Calculated properties

NaCrSnF6 (P-31c) / r²SCAN+U shifted to the HSE06 gap / direct absorption edge (α = 1 μm⁻¹) 4.55 eV / theoretical absorption threshold measured from the band-gap energy 0.14 eV / direct absorption edge (α = 10 μm⁻¹) 4.74 eV / direct contribution to the absorption coefficient at 589 nm 0.00 per μm / maximum theoretical PV efficiency for a 0.5-micrometer-thick absorber (direct absorption only) 0.0 %
La-Ru-Pd compound La5Ru2Pd (No. 140) / DFT-r2SCAN / theoretical E_gap 0.0 eV
La-Fe-Pd compound La8FePd2 (No. 12) / DFT-r2SCAN / minimum La–Fe interatomic distance 2.60 Å / minimum La–Pd interatomic distance 2.80 Å
Mg-Pt-Ga compound Mg2Pt3Ga2 (No. 166) / DFT-r2SCAN / modulus of rigidity 63.1 GPa / Young's modulus 164 GPa / Poisson's ratio (μ) 0.30 / density 11.2 g/cm^3 / bulk modulus −V(∂P/∂V) 131 GPa / universal anisotropic index 0.21
C14H14O2Se2 (No. 2) / r²SCAN+rVV10 shifted to the HSE06 gap / direct absorption edge (α = 1 μm⁻¹) 3.66 eV / theoretical absorption threshold measured from the band-gap energy 0.28 eV / direct absorption edge (α = 10 μm⁻¹) 3.97 eV / direct contribution to the absorption coefficient at 589 nm 0.00 per μm / maximum theoretical PV efficiency for a 0.5-micrometer-thick absorber (direct absorption only) 0.9 %
strontium iron osmium oxide (Sr2FeOsO6) (No. 225) / r²SCAN+U / density 7.02 g/cm^3
Y2TiRh4P3 (P-4m2) / DFT-r2SCAN / optical dielectric constant (real part, 633 nm) 12 / optical dielectric constant (imaginary part, 633 nm) 15
Zr-Ti-Rh compound ZrTiRh (No. 129) / DFT-r2SCAN / hyperbolic window width 0.00 eV / average interband ε₂ between 800 and 2500 nm 48
calcium palladium silicide (CaPdSi3) (No. 107) / DFT-r2SCAN / modulus of rigidity 38.9 GPa / Young's modulus 103 GPa / Poisson's ratio (μ) 0.33 / density 4.36 g/cm^3 / bulk modulus −V(∂P/∂V) 98.5 GPa / universal anisotropic index 0.40
rubidium lithium plutonium oxide (Rb3LiPu2O6) (No. 12) / r²SCAN+U / magnetic moment 0.7 μB/atom
Sc8Si3Te4Se (No. 166) / DFT-r2SCAN / 5p-projected electron count per Te site in the occupied bands 4.7 / centroid of the occupied Te 5p PDOS (EF = 0) -3.84 eV / 4p-projected electron count per Se site in the occupied bands 4.8 / centroid of the occupied Se 4p PDOS (EF = 0) -4.82 eV
gadolinium zinc silicide (Gd4Zn3Si5) (No. 25) / DFT-r2SCAN / Fermi-level density of states 0.27 per eV per atom
strontium scandium tantalum oxide (Sr3ScTa2O9) (No. 164) / DFT-r2SCAN / 3d-projected electron count per Sc site in the occupied bands 1.3 / centroid of the occupied Sc 3d PDOS (EF = 0) -6.28 eV / 5d-projected electron count per Ta site in the occupied bands 2.6 / centroid of the occupied Ta 5d PDOS (EF = 0) -7.18 eV / 2p-projected electron count per O site in the occupied bands 5.1 / centroid of the occupied O 2p PDOS (EF = 0) -6.23 eV
Tl2MnSnI6 (R3) / r²SCAN+U+rVV10 / electron effective mass 0.67 m0
Co-Au-Zn compound CoAuZn5 (No. 123) / DFT-r2SCAN / modulus of rigidity 37.3 GPa / Young's modulus 100 GPa / Poisson's ratio (μ) 0.34 / density 9.39 g/cm^3 / bulk modulus −V(∂P/∂V) 104 GPa / universal anisotropic index 3.1
La-Au-Zn compound La2AuZn5 (No. 63) / DFT-r2SCAN / density of states at the Fermi level with spin-orbit coupling 0.61 per eV per atom
Mn3SiC (No. 63) / DFT-r2SCAN / optical dielectric constant (real part, 633 nm) 3.0 / optical dielectric constant (imaginary part, 633 nm) 19
ZnEuLaRaO5 (No. 69) / DFT-r2SCAN / heat of formation -2.8 eV/atom
silver thiophosphate (No. 31) / DFT-r2SCAN / hole effective mass along the a axis 0.59 m0 / effective hole mass parallel to b 1.2 m0 / effective mass of holes in the c direction 3.1 m0
Hf6NS (No. 148) / DFT-r2SCAN / average Bader charge of Hf 0.67 e / average Bader charge of N -2.08 e / average Bader charge of S -1.93 e
Ba-Y-Pd compound BaYPd2 (No. 123) / DFT-r2SCAN / mean atomic volume 25 Å³/atom
AlBaSbSe4 (No. 11) / r²SCAN+rVV10 / heat of formation -1.1 eV/atom
LaCm3(PO4)4 (No. 8) / DFT-r2SCAN / energy above the convex hull 20 meV atom⁻¹ / cohesive energy of the solid 6.27 eV/atom / density 6.63 g/cm^3 / total magnetic moment 7 μB per formula unit / ΔHf (incl. SOC) -3.160 eV/atom
Pd4BaSbAs2 (No. 123) / DFT-r2SCAN / average volume of barium atoms by Bader partitioning 24.2 Å^3 / average volume of palladium atoms by Bader partitioning 19.6 Å^3 / average volume of antimony atoms by Bader partitioning 19.2 Å^3 / average volume of arsenic atoms by Bader partitioning 21.3 Å^3